| Crystal | Symmetry | System | Method | Theoretical band-gap energy [eV] |
|---|---|---|---|---|
| GaAlAg4Y6 | C2/m, monoclinic | +2.4% biaxial strain in the (010) plane, other dimensions held | hybrid DFT (HSE06) | 0.00 |
| Ti5Al4 | P63/mcm | - | hybrid DFT (HSE06) | 0.00 |